With r²SCAN, we obtain for a Zn atom (bonded to 4 O at 1.93 to 1.99 Å) in amorphous In-Ga-Zn-O (In:Ga:Zn = 2:3:1) (quenched, defect-free, sample ID 4) (remark: such values missed their lab check; a learned potential made the glass) a quadrupole coupling C_Q of ⁶⁷Zn of -13.7 MHz and a field-gradient asymmetry η of 0.42.
Calculations on a neutral Sb atom on N's site in clean Al-adatom-reconstructed AlN(0001)-2×2 (simulation cell of area 1.00 nm²) with r2SCAN+rVV10 yield a mean length of the Sb atom's bonds to the host (in the sixth atomic layer) of 2.48 Å.
Calculations on a defect pair of a N monovacancy and Mn at the Ga position in hexagonal GaN (charge +1, spin 2, about Cs symmetry, nucleus: Ga with 4 N at 1.93 to 1.95 Å, 3.23 Å from the atom with the most spin, mean of 2 alike) with HSE yield a quadrupole coupling eQVzz/h of ⁶⁹Ga of -4.04 MHz, a field-gradient asymmetry η of 0.52, a net spin on the atom (in its Voronoi cell) of 0.013 electrons, a net s spin on the atom (in its PAW sphere) of 0.004 electrons, a net p spin on the atom (in its PAW sphere) of 0.007 electrons and a net d spin on the atom (in its PAW sphere) of 0.003 electrons.
With harmonic transition-state theory on optB88-vdW//rev-vdW-DF2, we obtain for the surface reaction Al(CH₃)₂Cl_ad → Al(CH₃)₂_ad + Cl_ad on Al-terminated Al₃Ta(110) in the presence of 5.7 coadsorbed I per nm² (A = 1.4 nm²) (remark: the same calculation in rev-vdW-DF2 missed its lab check on clean surfaces' barriers; the layer rearranges into a higher form than its reference, and a lower one may exist; any barrier to entering the layer is left out; may be too fast, as any rise to the separated fragments isn't counted) a log10 of the reaction probability per collision from the gas (300 °C, if the layer doesn't block it) of -1.4.
Calculations on a freestanding 0.66-nm-thick (101)-oriented thin film of Pt₂Si in I4/mmm (6 atomic planes, both surfaces ending in Pt 0.82 Å above the adjacent Si plane as cut) with r²SCAN (remark: not checked against measurements) yield an excess energy over the bulk crystal (0 K) of 0.404 eV/atom and an excess energy per nominal surface area (0 K) of 1.38 J/m².
With HSE, we obtain for Ag at the Al position in ordered AlSb₀.₇₅As₀.₂₅ in P-43m (ordered alloy) a zero phonon line (electron capture at charge -1) of 0.51 eV, a relaxation energy (electron capture at charge -1) of 0.14 eV, a mean phonon energy (electron capture at charge -1) of 28 meV, a lower bound on the Huang Rhys factor (electron capture at charge -1) of 4.9, a classical barrier to nonradiative capture (electron capture at charge -1) of 0.26 eV and an emission peak if radiative (electron capture at charge -1) of 0.38 eV.
Calculations on an O atom (bonded to 3 In and 1 Zn; 3.62 Å from the defect) at an O vacancy with one H 3.5 Å away (charge -1; as H on metal; the missing O was bonded to 1 In, 1 Ga and 1 Zn; the metals nearest to the vacant site are Zn at 1.7 Å, In at 1.9 Å, In at 2.4 Å, Zn at 3.3 Å and In at 3.4 Å) in amorphous In-Ga-Zn oxide (In:Ga:Zn = 2:1:2) with LAK on r2SCAN geometries (remark: such values missed their lab check; a learned potential made the glass; it may ionize in a larger cell; metals trap two of the electrons, and in HSE06 such forms are almost never as stable as charge +1; the sign means little, as η is near 1) yield a quadrupole coupling C_Q of ¹⁷O of -1.93 MHz.
Calculations on outward diffusion of P at the Si-terminated hexagonal MoSi2(10-11) surface (1.4 P atoms/nm², from its most stable site up to 2.15 Å deep to that on the surface) with r2SCAN+rVV10 on rescaled rev-vdW-DF2 geometries (remark: not checked against measurements; a host atom moved far off its site; metastable, as a structure with a displaced host atom lies over 1 eV lower; the saddle leads to a state with a displaced host atom) yield an overall barrier (without zero-point energy) of 0.77 eV.
Calculations on Sn substituted for one Si atom 5.4 Å below the Si-terminated C49-TiSi₂(021) surface (b the longest axis and a the shortest) with RPBE on rescaled rev-vdW-DF2 geometries (remark: the same calculation in rev-vdW-DF2 missed its lab check on pure metals; the real surface would probably be partly covered by its own adatoms) yield a substitution energy (Sn taken from solid α-Sn, Si returned to solid Si) of 1.64 eV.
Calculations on a sodium adatom on rhodium (111) with transition-state theory on RPBE with PBEsol's prefactor (remark: the same calculation in r2SCAN+rVV10 missed its lab check on barriers; only a scale, as the barrier is under 3 kT) yield a rate per path of hopping in the easiest direction (25 °C) of 6.4e+11 s⁻¹, a rate per path of hopping in the easiest direction (100 °C) of 7.1e+11 s⁻¹, a rate per path of hopping in the easiest direction (250 °C) of 8.1e+11 s⁻¹ and a rate per path of hopping in the easiest direction (400 °C) of 8.7e+11 s⁻¹.
Calculations on Ca at the Sc position in Al₃Sc in Pm-3m with PBEsol on r2SCAN geometries (remark: not checked against measurements) yield a solution energy (against bulk Ca and bulk Sc) of 1.27 eV.
With r²SCAN, we obtain for an O atom (bonded to 2 Ga and 2 Zn; 2.49 Å from the defect) at an O vacancy (charge 0; the missing O was bonded to 2 Ga and 1 Zn; nearest metals Ga at 1.3 Å, Ga at 1.5 Å, Zn at 3.1 Å, Ga at 3.9 Å and In at 3.9 Å) in low-density amorphous structure of InGaZnO₄ at 5.24 grams per cubic centimetre (remark: such values missed their lab check; a learned potential made the glass) a quadrupole coupling C_Q of ¹⁷O of -2.93 MHz and a field-gradient asymmetry η of 0.70.
Calculations on CH₂OH adsorbed on Ru(0001) precovered with 3.1 Me-amd per nm² (1.59 nm² cell, Me-amd: N,N'-dimethylacetamidinate) with rev-vdW-DF2 yield a shortest bond from adsorbate C to surface Ru of 2.16 Å, a shortest bond from adsorbate H to surface Ru of 1.98 Å, a shortest bond from adsorbate O to surface Ru of 2.27 Å, a longest C-H bond length within the adsorbate of 1.15 Å, a C-O bond length within the adsorbate of 1.47 Å and a O-H bond length within the adsorbate of 1.00 Å.
Calculations on an O atom (neighbours Ga at 1.91 Å (which has 5 O), Ga at 1.97 Å (6 O), Ga at 2.02 Å (5 O), Zn at 2.17 Å (5 O)) in amorphous In-Ga-Zn-O (In:Ga:Zn = 1:4:1) (defect-free, melt-quenched sample 7, broadened by 1 eV, energy scale aligned to the experimental peak of ZnO) with LAK with a full core hole on r2SCAN geometries (remark: not checked against measurements; a learned potential made the glass) yield a peak cross-section of the O K-edge absorption (1st of 2 peaks) of 0.85 Mb and a peak cross-section of the O K-edge absorption (2nd of 2 peaks) of 1.23 Mb.
Calculations on a defect pair of a substitutional Te dopant and a substitutional C dopant in diamond cubic Si in Fd-3m (charge +1, spin 1/2, about C3v symmetry, nucleus: Si with 4 Si at 2.35 to 2.36 Å, 3.35 Å from the atom with the most spin, mean of 3 alike) with PBEsol on HSE06 geometries (remark: sensitive to the k-mesh) yield a net spin on the atom (in its Voronoi cell) of 0.025 electrons.
With DD-r2SCAN, we obtain for the C interstitial in monoclinic ZrO₂ (total magnetization (μB): 1 for q = -1, 0 for q = -2, metastable minimum for q = -2) (remark: one charge is never the lowest (negative U); the host also self-traps holes; such values missed their lab check) a vertical emission energy if radiative (hole capture at charge -2) of 2.93 eV and a vertical photoionization energy (hole release from charge -1) of 5.36 eV.